Calculated properties

We ran rev-vdW-DF2//r2SCAN+rVV10 on the etch step (*Si)2(*SiF)Si• + HBr(g) → (*Si)2(*SiF)SiBr + H(g) (the dangling bond taking Br from HBr) on Si(100)-(2×1), with one F on each dimer atom (1.18 nm² cell) (remark: r2SCAN+rVV10 missed its lab check on barriers; semilocal DFT tends to lower or remove radicals' barriers) and found that its ΔE‡ relative to the adsorbed state is 0.68 eV, its ETS relative to the separated reactants is 0.41 eV, its energy barrier of the back reaction from the adsorbed products is 0.00 eV and its highest overall barrier between any state and a later state, with the desorption step counted is 0.73 eV. When bis(ethylcyclopentadienyl)ruthenium adsorbed on a full inhibitor layer of bis(dimethylamino)dimethylsilane (bound by SiMe2(NMe2)2 + H* → SiC4H12N* + C2H7N; 2.0 per nm²) on amorphous TiO2 with 4.1 OH per 100 Å² of surface (1.46 nm² surface unit cell, gas-phase pressure of 10 Pa) is calculated with transition-state theory on rev-vdW-DF2//r2SCAN+rVV10 (remark: not checked against measurements; one patch of a glass that a learned potential made; with estimated vibrations), the log10 of the equilibrium fractional coverage by the intact molecule at 250 °C, ignoring reactions is -8.4. We ran r2SCAN meta-GGA on Fe_Ga in α-gallium oxide (R-3c, no. 167) (charge-neutral, N↑ − N↓ = 5) and found that its distance between Fe and its 3 nearest O neighbours is 1.94 Å, its stretching force constant between iron and each of its 3 nearest oxygen atoms is 6.7 eV/Å², its 4th to 6th shortest Fe–O interatomic distance is 2.12 Å and its Fe–O stretching force constant for the 4th to 6th nearest O atoms is 1.6 eV/Å². We ran HSE06 ΔSCF on r2SCAN+rVV10 geometries on a C atom (in C3H9Si; bonded to 3 H and Si, and to Al of the surface) of reacted SiMe3Cl (split into C3H9Si (on Al and N) and Cl (on Al)) on bare AlN (10-10) substrate (adsorbed at an areal density of 1.08/nm²) (remark: its lab check passed, but had no case like this; other products may be lower) and found that its C 1s XPS binding energy referred to the vacuum level of the surface before adsorption and calibrated to a single measured peak is 289.75 eV. When the polar Pca2₁ phase of Hf0.5Zr0.5O2 with 3.12 cat.% Ca and compensating vacancies on 1.56% of O sites (lattice-matched to the polar phase's (111) plane under -3% biaxial strain, own minimum-energy orientation, cation disorder from a single Zr16Hf15CaO63 SQS) is calculated with DFT-LDA (remark: not checked against measurements), the energy above the polar Pca2_1 film is -0.4 meV per formula unit. When MoO2Cl2 adsorbed on a full inhibitor layer of isopropanol (bound by iPrOH + OH* → C3H7O* + H2O; 3.6 per nm²) on amorphous Al2O3 with 7.2 OH per 100 Å² of surface (1.11 nm² supercell) is calculated with r2SCAN+rVV10 (remark: one patch of a glass that a learned potential made; the slab has a lower form), the shortest Cl–H distance between the molecule and the surface (Cl in the molecule, H in the surface) is 2.05 Å, the nearest-neighbour distance from the molecule's Mo to inhibitor O is 2.03 Å, the precursor Mo height above the top non-hydrogen atom of the undisturbed layer is -0.8 Å and the net Bader charge of the adsorbed molecule is -0.22 e. When the reaction Hf* + 4 F* + 2 C2H6(g) → Hf vacancy + HfF2(C2H5)2(g) + 2 HF(g) at a top Hf atom (originally bonded to 5 F and 1 O) on a-HfO2 with an areal fluorine density of 6.7×10¹⁴ cm⁻² (1.19 nm² surface cell) is calculated with rev-vdW-DF2//r2SCAN+rVV10 (remark: r2SCAN+rVV10 missed its lab check on which materials etch; one patch of a glass that a learned potential made; the surface is metastable, as it has a lower form), the total reaction energy per atom removed is 8.12 eV. When gaseous Si(NC4H8)⁻ (triplet, anion of: (pyrrolidino)silicon) is calculated with ωB97M-V//ωB97X-D3(BJ) (remark: the singlet is spin-contaminated, so the true gap may differ much; a ground state's spin is unsure), the singlet–triplet splitting ΔEST (singlet minus triplet, no ZPE) is 0.06 eV. When the first transition state in the aqueous cleavage of the Si-N bond of Si(OH)3-NHSi(OH)3 (a cluster model of silicon nitride) by HF (3 further explicit waters, etchant at 1 mol/L, associative path; at this point: Si-F forms) is calculated with ωB97M-V/SMD//B3LYP-D4, the Wiberg bond index (WBI) for the Si-N bond to the departing group is 0.56, the q_IAO(central Si) is 1.91 e, the q_IAO(leaving N) is -0.98 e and the bond order (Wiberg) of the nascent Si–F bond is 0.17. When inward diffusion of H at the Si-terminated C54-TiSi2(111) surface (axes a < b < c, the most weakly bound atom of an adsorbed layer of 10.3 H atoms/nm² (7 per cell), with the others left on the surface, from its most stable site up to 2.15 Å deep to that 2.15 to 4.3 Å deep) is calculated with RPBE on rescaled rev-vdW-DF2 geometries (remark: not checked against measurements; the clean surface is partly reconstructed; the shallow and deep sites lie at nearly one depth; the layer reconstructs the surface, and other reconstructions may be lower), the overall activation energy (no ZPE) is 0.06 eV. We ran HSE06 hybrid DFT on threefold-coordinated Si with back bonds to one Ge, one O and one Si near the interface of HfO2/SiO2 on Si-strained Si0.75Ge0.25(001) (0.6 Å into the Si0.75Ge0.25 from interface 1, the upper (001) face of Si0.75Ge0.25 against SiO2, total charge 0, reaction: Si-H + NH3 → Si-NH2 + H2) (remark: one path at one site in one model; an end point may not be fully relaxed; more than one step, with one saddle converged; the path dips below its end; the products have a lower arrangement; not checked against measurements) and found that its reverse barrier is 1.04 eV. When Ge-doped tetragonal Hf0.5Zr0.5O2 (P42/nmc) with 6.25% of the cation sites substituted (lattice-matched to the polar phase's (111) plane under -1% biaxial strain, own minimum-energy orientation, cation disorder from a single Hf15Zr15Ge2O64 SQS) is calculated with r2SCAN+rVV10 (remark: the tetragonal cell is distorted, and is tetragonal only on average), the effective number of nearest neighbors of O is 3.1 and the average bond length of O is 2.099 Å.